First-principles data

Pb4ZrTi3O12 (I4mm), neutral O vacancy, O-rich by r2SCAN -> formation energy E$_{f}$ 5.13 eV
Er$_{4}$P$_{3}$I (#194) by r2SCAN -> enthalpy of formation -1.67 eV/atom
Pb$_{2}$ZnMnO$_{6}$ (#146) by HSE06 -> enthalpy of formation -1.12 eV/atom
(110) CdGeP$_{2}$ chalcopyrite surface, against: InP by band alignment in G0W0 (on r²SCAN's bands) -> IP (G0W0) 5.93 eV, G0W0 electron affinity 4.21 eV, G₀W₀ CBO vs. InP 0.33 eV, E$_{v}$(InP) − E$_{v}$ at the G0W0 level -0.06 eV, minimum carrier injection barrier from InP in G0W0 -0.06 eV; vs lab value: CdGeP2 (chalcopyrite, I-42d): electron affinity 3.98 eV
Mg$_{3}$MnO$_{4}$ (#12) by r²SCAN+U -> highest magnetic moment on any atom 4.22 μB, magnetisation μ$_{0M}$ 0.00 T, E(lowest non-FM order) − E(FM) -26 meV per magnetic atom
Ti$_{3}$Ga$_{2}$N (#213) by r2SCAN -> G 108 GPa, Young's modulus (Y) 268 GPa
(131) Hf$_{3}$B$_{3}$C surface (#63) by r2SCAN -> surface energy per unit area 2.45 J m⁻²
Mg$_{2}$SnO$_{4}$ (#91) by HSE06 -> computed smallest direct band-gap energy E$_{g}$,dir 4.86 eV, computed band gap including spin-orbit coupling 4.75 eV
La$_{15}$BiMo$_{8}$O$_{48}$ (#8) by HSE06 -> enthalpy of formation -2.85 eV/atom
HfTaN$_{3}$ (#62), Ta-site Pb by the study of a defect (r²SCAN, against HSE06's band edges) -> formation energy of the defect with the Fermi level at mid-gap, under growth conditions that favour it 6.26 eV, defect formation energy at mid-gap on the lowest-energy site under the most favorable growth conditions 6.26 eV
(301) Pd$_{4}$Ag$_{5}$ surface (#139) by RPBE -> RPBE ΔE$_{ads}$(*O) 1.801 eV, RPBE adsorption energy of OOH 4.05 eV, E$_{ads}$(O) − E$_{ads}$(OOH) (RPBE) -2.25 eV
Ti3W2O12 (Pbcn), interstitial Cl by r²SCAN, against HSE06's band edges -> donor level below the CBM 2.01 eV, acceptor ionization energy 1.70 eV, deepest defect level measured from the nearest band edge 1.70 eV
LiNbO3-type ZnSnO$_{3}$ by G0W0 from r²SCAN (with r²SCAN's spin-orbit coupling added) -> computed G₀W₀+SOC gap difference E$_{g}$(direct) − E$_{g}$(fundamental) 0.00 eV
Sr$_{2}$Pt$_{3}$ (#64) by r2SCAN -> G 35 GPa, Young's modulus (Y) 92 GPa
CeNi4Al (Cmmm) by r2SCAN -> ρ 7.92 g/cm^3, energy relative to the most stable decomposition products -8 meV/atom, cohesive energy 4.82 eV/atom, DOS(E$_{F}$) 1.00 per eV per atom
ordered Ga$_{0.5}$Al$_{0.5}$Sb (#160) by r²SCAN+rVV10 -> ρ 4.89 g/cm^3, energy relative to the most stable decomposition products 3 meV/atom, cohesive energy 3.30 eV/atom
NaGaTe2 (I4/mcm) by r2SCAN -> magnetic moment per atom 0.00 Bohr magnetons per atom
Mg$_{2}$NiIr$_{5}$B$_{2}$ (#127) by r2SCAN (remark: the magnetic order is undecided) -> highest magnetic moment on any atom 0.83 μB, magnetisation μ$_{0M}$ 0.00 T, magnitude of the spin polarisation of the Fermi-level density of states 0.00 %, E(lowest non-FM order) − E(FM) -1 meV per magnetic atom
K$_{2}$ZnTiO$_{4}$ (#29) by HSE06 -> mean atomic volume 16.1 Å^3/atom
ZnGa$_{2}$SiAs$_{4}$ (#121) by r²SCAN+rVV10 -> proportion of the equilibrium crystal habit covered by {001} faces 0.4 %
Ba$_{2}$YTaO$_{6}$ (#87) by RPBE -> RPBE ΔE$_{ads}$(*H) 0.43 eV
SmBi$_{3}$O$_{4}$Cl$_{4}$ (#25) by derived from HSE06, and from the study of self-trapping (r²SCAN+rVV10, with the carrier's self-interaction removed), with any spin-orbit correction (remark: 4f levels left out) -> computed separation of the self-trapped hole level from the CBM (any SOC correction included in the gap) 2.56 eV
Zr$_{5}$TiN$_{6}$ (#12) by HSE06 -> computed band gap E$_{g}$ 0.00 eV
(331) ordered Cd$_{0.125}$Zn$_{0.875}$Se surface (#216) by r2SCAN -> surface energy per unit area 0.54 J m⁻²